{"formula": "LiCoF4", "sg": "P21/c", "xc": "r2SCAN+rVV10", "remark": "not the ground state", "calculated widest band gap in the vicinity of the Fermi level [eV]": 1.105, "calculated energy of the lowest unoccupied state relative to the highest occupied state [eV]": 1.105}
{"formula": "SnAl₄O₈", "sg": "C2/m, monoclinic", "case": "neutral Al vacancy (V_Al) (4-fold site), supercell size: 26 atoms", "xc": "PBE0", "calculated widest band gap in the vicinity of the Fermi level [eV]": 3.146, "calculated energy of the lowest unoccupied state relative to the highest occupied state [eV]": 0.838, "total magnetic moment per cell [μ_B]": 3, "highest spin moment of any atom [μ_B]": 0.590}
{"formula": "Na4SeSO8", "sg": "F222", "xc": "MS2", "calculated widest band gap in the vicinity of the Fermi level [eV]": 4.417, "calculated energy of the lowest unoccupied state relative to the highest occupied state [eV]": 4.417}
{"formula": "2H-MoS₂", "sg": "P6₃/mmc, hexagonal", "case": "ε_biaxial = +2.4%, strain plane (0001)", "xc": "non-SCC DFTB+LJ (tight binding)", "calculated widest band gap in the vicinity of the Fermi level [eV]": 1.282, "calculated energy of the lowest unoccupied state relative to the highest occupied state [eV]": 1.282}
{"formula": "GaAl₂BNP₃", "sg": "Amm2, orthorhombic", "xc": "PBE0", "remark": "doubtful: the step to a band edge, which was taken from another method's bands, may not hold here", "calculated widest band gap in the vicinity of the Fermi level [eV]": 0.760, "calculated energy of the lowest unoccupied state relative to the highest occupied state [eV]": 0.760}
{"formula": "Cd₆S₅Se", "sg": "P3m1, trigonal", "xc": "DFT-HSE06", "calculated widest band gap in the vicinity of the Fermi level [eV]": 1.773, "calculated energy of the lowest unoccupied state relative to the highest occupied state [eV]": 1.773}
{"formula": "Sn₂GeSiO₈", "sg": "Cmm2, orthorhombic", "xc": "PBE0@PBE", "calculated widest band gap in the vicinity of the Fermi level [eV]": 4.059, "calculated energy of the lowest unoccupied state relative to the highest occupied state [eV]": 4.059}
{"formula": "ZrHfO₄", "sg": "I-4m2, tetragonal", "case": "F replacing O (F_O) (next to 1 Hf and 2 Zr), with 25% fluorine", "xc": "DFT-PBE", "remark": "doubtful: the moment doesn't fit the electron count, so bands are partly filled on this k-mesh", "calculated widest band gap in the vicinity of the Fermi level [eV]": 3.735, "calculated energy of the lowest unoccupied state relative to the highest occupied state [eV]": 0.000}
{"formula": "MnS", "sg": "R-3m, rhombohedral", "case": "Se replacing S (Se_S), site fraction 1/14", "xc": "RPBE", "calculated widest band gap in the vicinity of the Fermi level [eV]": 0.569, "calculated energy of the lowest unoccupied state relative to the highest occupied state [eV]": 0.569}
{"formula": "CdMgTe₂", "sg": "P3m1, trigonal", "xc": "HSE06@PBE", "calculated widest band gap in the vicinity of the Fermi level [eV]": 2.289, "calculated energy of the lowest unoccupied state relative to the highest occupied state [eV]": 2.289}
{"formula": "ZnCdMg₆O₈", "sg": "P4/mmm, tetragonal", "case": "neutral O vacancy (V_O) (next to 2 Cd and 4 Mg), supercell size: 32 atoms", "xc": "HSE06@PBE", "calculated widest band gap in the vicinity of the Fermi level [eV]": 3.018, "calculated energy of the lowest unoccupied state relative to the highest occupied state [eV]": 3.018}
{"formula": "Zn₃Mg₅O₈", "sg": "R3m, rhombohedral", "xc": "DFT-HSE06", "calculated widest band gap in the vicinity of the Fermi level [eV]": 4.242, "calculated energy of the lowest unoccupied state relative to the highest occupied state [eV]": 4.242}
{"formula": "Mg₃SSe₂", "sg": "Imm2, orthorhombic", "case": "Cu replacing Mg (Cu_Mg) (next to 1 S and 3 Se), site fraction 1/15", "xc": "DFT-HSE06", "calculated widest band gap in the vicinity of the Fermi level [eV]": 2.202, "calculated energy of the lowest unoccupied state relative to the highest occupied state [eV]": 1.301, "highest spin moment of any atom [μ_B]": 0.460}
{"formula": "Ge4Si", "sg": "C2/m", "xc": "DFT-PBE", "calculated widest band gap in the vicinity of the Fermi level [eV]": 0.259, "calculated energy of the lowest unoccupied state relative to the highest occupied state [eV]": 0.259, "expt.": "Ge0.8Si0.2 (alloy, Fd-3m): band gap = 0.86 eV (single crystal)"}
{"formula": "GeSi₅N₈", "sg": "Pm, monoclinic", "case": "S replacing N (S_N) (site 5 of 8), site fraction 1/16", "xc": "DFT-PBE", "calculated widest band gap in the vicinity of the Fermi level [eV]": 2.022, "calculated energy of the lowest unoccupied state relative to the highest occupied state [eV]": 0.000}
{"formula": "LiF", "sg": "Fm-3m", "case": "O substituting for F, 1 in 27", "xc": "r2SCAN+D3(BJ)", "calculated widest band gap in the vicinity of the Fermi level [eV]": 8.603, "calculated energy of the lowest unoccupied state relative to the highest occupied state [eV]": 0.000, "expt.": "undoped LiF (Fm-3m): band gap = 14.0 eV"}